{"formula": "AcSbS3", "sg": "P21/m", "xc": "r2SCAN+rVV10", "electron effective mass m* [mₑ]": 0.40}
{"formula": "ZrMoFe₄", "sg": "No. 216", "xc": "DFT (r2SCAN)", "interband part of Im ε(ω) at a photon energy of 3 eV": 18, "interband part of Im ε(ω) at a photon energy of 5 eV": 9.7}